{"compound": "NbPt3", "space_group": "Pmmn", "system": "+0.5% biaxial strain in the (100) plane", "method": "WC", "mean density of states in a window of roughly ±0.2 eV centred on E_F [states/eV per atom]": 0.602}
{"compound": "Au4AgGa", "space_group": "Cmmm, orthorhombic", "method": "r2SCAN", "mean density of states in a window of roughly ±0.2 eV centred on E_F [states/eV per atom]": 0.265}
{"compound": "IrGe", "space_group": "Pnma", "system": "+1.8% shear strain between [100] and [001]", "method": "LDA", "mean density of states in a window of roughly ±0.2 eV centred on E_F [states/eV per atom]": 0.540}
{"compound": "TaW2Sn", "space_group": "Ama2, orthorhombic", "method": "AM05", "mean density of states in a window of roughly ±0.2 eV centred on E_F [states/eV per atom]": 0.459}
{"compound": "ZrTaNb6", "space_group": "Amm2, orthorhombic", "system": "applied [001]–[010] shear of +2.4%", "method": "AM05", "mean density of states in a window of roughly ±0.2 eV centred on E_F [states/eV per atom]": 1.526}
{"compound": "YCu3Al2", "space_group": "Cmmm, orthorhombic", "method": "PBEsol", "mean density of states in a window of roughly ±0.2 eV centred on E_F [states/eV per atom]": 0.392}
{"compound": "W4IrPt3", "space_group": "Fmm2", "system": "+1.6% uniaxial strain along [010]", "method": "PBEsol", "mean density of states in a window of roughly ±0.2 eV centred on E_F [states/eV per atom]": 0.580, "energy difference ΔE with respect to the unstrained lattice [meV atom⁻¹]": 6.786, "applied uniaxial stress (σ > 0 for tension) [GPa]": 8.884}
{"compound": "V5Mo3", "space_group": "P4/mmm, tetragonal", "system": "ε_[001] = +1.2%, uniaxial", "method": "PBEsol", "mean density of states in a window of roughly ±0.2 eV centred on E_F [states/eV per atom]": 1.028, "energy difference ΔE with respect to the unstrained lattice [meV atom⁻¹]": 1.556, "applied uniaxial stress (σ > 0 for tension) [GPa]": 2.897}
{"compound": "ZrTaN2", "space_group": "Pmma, orthorhombic", "method": "r2SCAN", "mean density of states in a window of roughly ±0.2 eV centred on E_F [states/eV per atom]": 0.398}
{"compound": "PdCo2Ge2", "space_group": "P4/mbm, tetragonal", "method": "PBEsol", "mean density of states in a window of roughly ±0.2 eV centred on E_F [states/eV per atom]": 0.582}
{"compound": "Nb2Cr3Mo", "space_group": "R-3m", "method": "r²SCAN+rVV10", "mean density of states in a window of roughly ±0.2 eV centred on E_F [states/eV per atom]": 1.052}
{"compound": "WPd7", "space_group": "I4/mmm", "system": "at 6 GPa", "method": "r2SCAN", "mean density of states in a window of roughly ±0.2 eV centred on E_F [states/eV per atom]": 0.676}
{"compound": "RuRh2Al3", "space_group": "P4/mmm, tetragonal", "method": "optPBE-vdW", "remark": "doubtful", "mean density of states in a window of roughly ±0.2 eV centred on E_F [states/eV per atom]": 0.293}
{"compound": "CuIn3Bi3", "space_group": "Fmm2", "method": "vdW-DF2", "mean density of states in a window of roughly ±0.2 eV centred on E_F [states/eV per atom]": 0.452}
{"compound": "LaCoIn5", "space_group": "P4/mmm, tetragonal", "system": "applied [100]–[001] shear of +0.75%", "method": "r2SCAN", "mean density of states in a window of roughly ±0.2 eV centred on E_F [states/eV per atom]": 0.369, "energy difference ΔE with respect to the unstrained lattice [meV atom⁻¹]": 0.137, "shear stress [GPa]": 0.248}
{"compound": "ScO2", "space_group": "I41/amd, tetragonal", "method": "HISS", "mean density of states in a window of roughly ±0.2 eV centred on E_F [states/eV per atom]": 0.674, "relative energy vs. the C2/m polymorph [meV atom⁻¹]": 835.2}